{"compound": "Sb2SiTe4", "space_group": "R-3m", "system": "(0001) surface plane", "method": "r2SCAN+rVV10", "surface formation energy [J/m^2]": 0.16}
{"compound": "Cu3Au-type MgPt3", "system": "(111) surface plane", "method": "r2SCAN+rVV10", "surface formation energy [J/m^2]": 1.94}
{"compound": "Al2Ge2La", "space_group": "P-3m1", "system": "(01-13) surface plane", "method": "r²SCAN", "surface formation energy [J/m^2]": 0.79}
{"compound": "HfN3Ta", "space_group": "R3c", "system": "(11-20) surface plane", "method": "r²SCAN", "remark": "perhaps lowered by a distortion", "surface formation energy [J/m^2]": 1.92}
{"compound": "Ba8Ni3O24Ta4", "space_group": "R-3m", "system": "(01-12) surface plane, spin-restricted", "method": "r2SCAN+U", "surface formation energy [J/m^2]": 0.78}
{"compound": "Ge2MnO6", "space_group": "Pbcn", "system": "(310) surface plane", "method": "r²SCAN", "surface formation energy [J/m^2]": 1.29}
{"compound": "C4Hf3TiW", "space_group": "Cm", "system": "(010) surface plane", "method": "r²SCAN", "surface formation energy [J/m^2]": 1.82}
{"compound": "Gd7HfO32SiV7", "space_group": "Fmm2", "system": "(120) surface plane", "method": "r²SCAN", "surface formation energy [J/m^2]": 0.89}